Computed values

tetragonal Sc4Ga2O in I4/mmm was studied in r²SCAN, where its mean atoms-in-molecules (AIM) charge on Sc equals 1.49 e, its mean atoms-in-molecules (AIM) charge on Ga equals -2.22 e and its mean atoms-in-molecules (AIM) charge on O equals -1.53 e.